Computed values

Task: estimate the DFT (LDA) result for a neutral palladium-site vacancy (site 2 of 2) in PtPd₃Se₈ [C2/m, monoclinic] (36-atom cell, chemical potentials of the pure elements) (remark: doubtful: it includes the strain energy of another functional's geometry).
Answer: defect formation energy 2.17 eV

Task: estimate the DFT-PBEsol result for a neutral Ta-on-Mo antisite (site 1 of 7) in Ta2Mo13 [P-1] (30-atom cell, Mo-rich).
Answer: defect formation energy 0.00 eV

Q: What does DFT (LDA) give for a neutral Nb vacancy in Ta3NbC2N2 [P3m1] (32-atom cell, from the pure elements) (remark: doubtful: it includes the strain energy of another functional's geometry)?
A: The defect formation energy is 3.86 eV.

Task: estimate the PET-OMat-S (machine-learned potential) result for a neutral palladium-site vacancy (site 4 of 5) in ZrTi₃Pd₁₂ [P4/mmm, tetragonal] (32-atom cell, chemical potentials of the pure elements).
Answer: defect formation energy 2.23 eV

Q: What does BEEF-vdW give for a neutral sulfur-on-indium antisite defect (site 8 of 8) in In₈Te₃Se₃S₂ [Pm, monoclinic] (32-atom cell, chemical potentials of the pure elements) (remark: doubtful: it includes the strain energy of another functional's geometry)?
A: The defect formation energy is 1.53 eV.

Q: What does optB88-vdW give for a neutral palladium-site vacancy in PdBiS [P2₁3, cubic] (24-atom cell, chemical potentials of the pure elements) (remark: doubtful: it includes the strain energy of another functional's geometry)?
A: The defect formation energy is 0.95 eV.

Q: What does DFT-PBEsol give for a neutral aluminum-site vacancy in In₂GaAlSb₄ [P-4m2, tetragonal] (32-atom cell, chemical potentials of the pure elements) (remark: doubtful)?
A: The defect formation energy is 1.85 eV.

Task: estimate the PET-OMat-S (machine-learned potential) result for a neutral strontium-site vacancy in SrZn₃Ga [I4mm, tetragonal] (25-atom cell, chemical potentials of the pure elements).
Answer: defect formation energy 2.58 eV

Q: What does SG4 give for a neutral Ru-on-Y antisite (next to 6 Rh and 2 Ru) in Y6RuRh5 [Cmmm] (36-atom cell, from the pure elements) (remark: doubtful: it includes the strain energy of another functional's geometry)?
A: The defect formation energy is 3.68 eV.

Task: estimate the DFT (LDA) result for a neutral tantalum-site vacancy (9-fold site) in Ta₃Cu₂ [I4/mmm, tetragonal] (supercell size: 25 atoms, chemical potential limit: Cu-rich) (remark: doubtful: it includes the strain energy of another functional's geometry).
Answer: defect formation energy 3.59 eV

Q: What does r²SCAN+rVV10 give for a neutral scandium-site vacancy in MgSc₂Br₆ [C2/m, monoclinic] (27-atom cell, chemical potentials of the pure elements)?
A: The defect formation energy is 0.36 eV.

Task: estimate the r²SCAN+SOC result for a neutral Ga vacancy in TiIrRhGa [I-4m2] (32-atom cell, from the pure elements) (remark: doubtful: it includes the strain energy of another functional's geometry).
Answer: defect formation energy 2.84 eV

Q: What does PET-MAD-S 1.6 (machine-learned potential) give for a neutral S vacancy (next to 1 Pt and 2 Sn) in a sheet of TaSnPtS6 (27-atom cell, from the pure elements)?
A: The defect formation energy is 0.90 eV.

Q: What does r²SCAN+rVV10 give for a neutral palladium-site vacancy in CaPdIn₅ [P4/mmm, tetragonal] (28-atom cell, chemical potentials of the pure elements)?
A: The defect formation energy is 1.92 eV.

Q: What does PET-OMat-S (machine-learned potential) give for a neutral nitrogen-site vacancy (site 1 of 5) in AlN (aluminium nitride) [R3m, rhombohedral] (supercell size: 70 atoms, chemical potential limit: N-rich)?
A: The defect formation energy is 4.30 eV.

Task: estimate the optB86b-vdW result for a neutral Cu vacancy (site 2 of 3) in NiCu5Al6 [Cmmm] (36-atom cell, from the pure elements) (remark: doubtful: it includes the strain energy of another functional's geometry).
Answer: defect formation energy -0.06 eV

Q: What does DFT (LDA) give for a neutral Cd vacancy (site 1 of 6) in Cd6ZnS2Se5 [R3m] (42-atom cell, from the pure elements) (remark: doubtful: it includes the strain energy of another functional's geometry)?
A: The defect formation energy is 3.49 eV.

Task: estimate the DFT-r2SCAN result for a neutral lanthanum-site vacancy (next to 6 Ag and 1 Pd) in La₄PdAg₃ [Pmm2, orthorhombic] (32-atom cell, chemical potentials of the pure elements).
Answer: defect formation energy 2.10 eV

Q: What does DFT-PBEsol give for a neutral Ti vacancy in Sr2TiTaO6 [Fm-3m] (40-atom cell, from the pure elements)?
A: The defect formation energy is 5.24 eV.

Q: What does DFT-r2SCAN give for a neutral Cu-on-Mg antisite in MgAu5Cu4 [P4/mmm] (40-atom cell, from the pure elements)?
A: The defect formation energy is 1.16 eV.

Task: estimate the HSE06+D3(BJ) result for a neutral sulfur-on-tellurium antisite defect (site 2 of 3) in In₈Te₃Se₄S [P3m1, trigonal] (48-atom cell, chemical potentials of the pure elements) (remark: doubtful: it includes the strain energy of another functional's geometry).
Answer: defect formation energy -0.67 eV

Q: What does TM give for a neutral titanium-on-aluminum antisite defect (next to 8 Al and 4 Mo) in Ti₂MoAl₅ [P4/mmm, tetragonal] (32-atom cell, chemical potentials of the pure elements) (remark: doubtful: it includes the strain energy of another functional's geometry)?
A: The defect formation energy is -0.51 eV.

Q: What does PET-OMat-S (machine-learned potential) give for a neutral vanadium-on-iridium antisite defect (next to 11 Ir and 1 V) in VIr₈ [I4/mmm, tetragonal] (supercell size: 27 atoms, chemical potential limit: V-rich)?
A: The defect formation energy is -1.43 eV.

Q: What does PET-MAD-S 1.6 (machine-learned potential) give for a neutral silicon-site vacancy (5-fold site) in Ca₂Pt₇GaSi₃ [I-4m2, tetragonal] (26-atom cell, chemical potentials of the pure elements)?
A: The defect formation energy is 2.83 eV.